{"formula": "Pt2LaAs2", "sg": "P4/nmm", "xc": "r²SCAN", "ρ [g/cm^3]": 11.38, "energy relative to competing phases [meV per atom]": 69, "E_coh per atom [eV per atom]": 5.23, "total density of states (TDOS) at EF [per eV per atom]": 0.26}
{"formula": "CdTlI3", "sg": "Pnma", "xc": "PBE", "atomic volume [Å³/atom]": 39.7}
{"formula": "ZnLa2O4", "sg": "I4/mmm", "xc": "HSE06", "calculated bandgap energy [eV]": 2.13}
{"formula": "Mo3BaO3N2", "sg": "P-4m2", "case": "compare: mixture", "xc": "PBEsol", "GGA-PBEsol atomic volume [Å³/atom]": 12.21, "formation energy calculated with the PBEsol functional [eV per atom]": -1.617, "PBEsol max. site moment [μ_B]": 0.00}
{"formula": "PdCa2Ge2", "sg": "C2/m", "xc": "r²SCAN", "formation energy [eV per atom]": -0.80}
{"formula": "MnCN2", "sg": "R-3m", "xc": "a test of r2SCAN's magnetic order (no splitting calculated)", "HSE06 mean altermagnetic band splitting [eV]": 0.000}
{"formula": "LiNi3F12", "sg": "P1", "xc": "r2SCAN+U", "formation energy [eV per atom]": -1.78}
{"formula": "Fe5Cs4O10", "sg": "I-4", "xc": "r2SCAN+U", "maximum local magnetic moment [μ_B]": 3.67, "μ0M [T]": 0.00, "absolute spin polarisation at the Fermi level [%]": 0.0, "lowest energy among non-FM spin configurations, referenced to FM [meV per magnetic atom]": -201}
{"formula": "ZnTiN2", "sg": "P3m1", "xc": "r²SCAN", "total magnetic moment per atom [Bohr magnetons per atom]": 0.00}
{"formula": "cubic ReO3", "sg": "Pm-3m", "xc": "PBE", "elastic shear modulus [GPa]": 127, "Young's modulus E [GPa]": 325, "measured": "shear modulus = 110.4 GPa (cubic, 300 K, Hill average from single-crystal elastic constants, ultrasonic pulse)"}
{"formula": "OsRe2U2", "sg": "R-3m", "xc": "r²SCAN", "total magnetic moment per atom [Bohr magnetons per atom]": 0.39}
{"formula": "OsCa3H6", "sg": "Cmc2_1", "xc": "r²SCAN", "atomic volume [Å³/atom]": 14.1}